1. AgZnPO4 (space group I-4), (100) surface, 5.1 Å film: DFT (r2SCAN) electron affinity 4.33 eV
2. Cu1 O14 S2 Sc1 Te2 Y1 (space group P1, triclinic): DFT (PBEsol) (remark: doubtful: the cell and its end members may not have kept one structure) energy of mixing from Y2CuS2Te2O14 and Sc2CuS2Te2O14 in the P-1 structure 18.75 meV/atom
3. Pt4 Rh7 Ru1 (space group P3̄m1, trigonal): MACE-MPA-0 (machine-learned potential) shear modulus (Hill average) 117.6 GPa, Young's modulus (Hill average) 308.1 GPa, elastic constant C11 457.3 GPa, elastic constant C12 190.5 GPa, elastic constant C13 168.6 GPa, elastic constant C33 457.8 GPa
4. Hf1 Se4 Ti1 (space group Imma, orthorhombic), neutral Ti antisite on the Hf site (Ti_Hf), 24-atom host supercell, chemical potentials taken from the elemental phases: SevenNet-l3i5 (machine-learned potential) defect formation energy 0.66 eV
5. TiRhAs (space group P-62m), (10-10) surface, 22.3 Å film: hybrid DFT (HSE06) calculated band gap 0.00 eV
6. F6 Ir1 K1 (space group R3̄m, rhombohedral): mBEEF net moment 0.25 μB per atom
7. Ge3 Ni2 Pd2 Ru4 Si5 (space group Cm, monoclinic): hybrid DFT (HSE06) energy of formation -0.58 eV per atom
8. Ta1 V2 W3 (space group P4/mmm, tetragonal), Nb at the W position (Nb_W) (next to 8 V and 6 W), 1/12 substitution: AM05 density of states within about 0.4 eV of the Fermi level 0.895 states/eV per atom
9. Mo2 O9 Zn3 (space group P2₁/m, monoclinic): DFT-LDA calculated widest gap near the Fermi level 2.901 eV, calculated gap between filled and empty levels 2.901 eV
10. A15 Mo, (001) facet, 3.1 Å thick: MS0 work function 4.20 eV [measured: Mo (bcc, Im-3m): work function 4.53 eV (single crystal, (001) face)]
11. Sn2ZrTiS4Se4 (space group P-1): vdW-DF-C09 (remark: doubtful: it includes the strain energy of another functional's geometry) energy of mixing from SnZrS2Se2 and SnTiS2Se2 in the C2/m structure 3.101 meV/atom
12. As2 Ba2 Mn1 O2 Zn2 (space group I4/mmm, tetragonal), neutral missing As atom (V_As), 36 atoms per supercell: DFT (PBEsol) mean outward shift of the defect site's first shell of neighbours -0.226 Å, largest shift of a host atom 0.241 Å